Computed values

HSE06 gives monoclinic MgV5O12 (C2, monoclinic) a unit-cell parameter a of 9.999 Å, a b-axis length of 9.033 Å, a cell parameter along the c axis of 5.779 Å, a density of 3.202 g/cm^3, a mean nearest-neighbour distance of 1.714 Å and a β (conventional cell) of 110.6 deg.
PET-MAD-S 1.6+D3(BJ) (machine-learned potential) gives Sb2Si3S9 (P63/m) (+2% biaxial strain in the (0001) plane) a ΔE vs. the undeformed cell of 3.421 meV atom⁻¹ and an average in-plane stress (tensile positive) of 1.033 GPa.